Calculated properties

With DFT-PBE, we obtain for LaPd2AsP (I4mm) (remark: doubtful: it includes the strain energy of another functional's geometry) an energy of mixing ΔE_mix (reference states: LaPd2As2 and LaPd2P2, both in space group I4/mmm) of -2.307 meV per atom.